Q: What does PBEsol give for the (010) surface of AgCuS in Pnma (4.0 Å film)?
A: The E_vac − E_CBM is 3.02 eV.

Q: What does PBE give for the (11-20) surface of Pb5S3SeTe in R3m (8.6 Å film)?
A: The E_vac − E_CBM is 3.46 eV.

Q: What does HSE06 give for a 2D form of NbAlN2Br2 in Pm (1 layer)?
A: The E_vac − E_CBM is 4.10 eV.

Q: What does PBEsol0 give for anti-K2NiF4-type Ca4P2O(100) surface (4.5 Å film)?
A: The E_vac − E_CBM is 1.45 eV.

Q: What does PBE give for the (001) surface of scheelite-type NaO4I in I41/a (14.7 Å film)?
A: The E_vac − E_CBM is 5.79 eV.

Task: estimate the PBEsol result for the (101) surface of collapsed tetragonal CaFe2As2 in I4/mmm (3.7 Å film) (remark: doubtful).
Answer: E_vac − E_CBM 4.51 eV

Q: What does PBE give for a 2D form of As4P3I3 (remark: doubtful)?
A: The E_vac − E_CBM is 4.97 eV.

Task: estimate the PBEsol result for the (11-20) surface of Hg4ZnS5 in R3m (8.3 Å film).
Answer: E_vac − E_CBM 4.87 eV

Q: What does PBE+D3(BJ) give for a 2D form of 1T-HfS2 in P-3m1 (1 layer)?
A: The E_vac − E_CBM is 5.12 eV.

Task: estimate the PBEsol result for LiBaTeF(100) surface in P4/nmm (8.9 Å film).
Answer: E_vac − E_CBM 1.90 eV

Task: estimate the PBE+D3(BJ) result for the (100) surface of Cd2ZnSe3 in I-4m2 (8.5 Å film).
Answer: E_vac − E_CBM 4.14 eV

Q: What does LDA give for a sheet of Ga2TeSe in R3m (3 layers) (remark: doubtful)?
A: The E_vac − E_CBM is 4.27 eV.

Task: estimate the PBE result for MnCdS2(11-20) surface in R3m (8.2 Å film) (remark: not the ground state).
Answer: E_vac − E_CBM 4.27 eV

Q: What does optB86b-vdW give for a 2D form of ordered W0.5Mo0.5S2 in C2/m (1 layer)?
A: The E_vac − E_CBM is 4.17 eV.

Q: What does PBE give for the (110) surface of zinc-blende InSb in F-43m (18.8 Å film)?
A: The E_vac − E_CBM is 4.25 eV.
Measurements on it find an electron affinity of 4.59 eV (single crystal, (110) face, photoelectric threshold minus gap).

Task: estimate the PBE result for HfCaO2Te(100) surface in I4mm (7.6 Å film).
Answer: E_vac − E_CBM 1.90 eV

Task: estimate the PBE+D3(BJ) result for CuLuNI(11-20) surface in P3m1 (5.6 Å film).
Answer: E_vac − E_CBM 2.56 eV

Q: What does LDA give for a 2D form of Sc2Ge2S5 in P-3m1 (1 layer)?
A: The E_vac − E_CBM is 5.30 eV.

Q: What does LDA give for ordered In0.5Al0.5Sb(11-20) surface in R3m (11.4 Å film)?
A: The E_vac − E_CBM is 4.32 eV.

Task: estimate the r2SCAN result for the (11-20) surface of akimotoite (MgSiO3) in R-3 (7.1 Å film).
Answer: E_vac − E_CBM 2.60 eV

Q: What does r2SCAN+rVV10 give for rock-salt BaTe(110) surface (12.5 Å film)?
A: The E_vac − E_CBM is 2.52 eV.
Experiment gives BaTe (cubic, Fm-3m) an electron affinity of 1.43 eV (298 K).

Task: estimate the PBE0@PBE result for beta-LiAsSe2(010) surface (5.4 Å film).
Answer: E_vac − E_CBM 3.73 eV

Q: What does PBEsol+D3 give for wurtzite HgTe(10-10) surface (4.0 Å film)?
A: The E_vac − E_CBM is 3.50 eV.
As measured, HgTe (F-43m) has an electron affinity of 5.5 eV.

Q: What does HSE06@PBE give for ZrSiC2(11-20) surface in P63mc (8.4 Å film)?
A: The E_vac − E_CBM is 2.79 eV.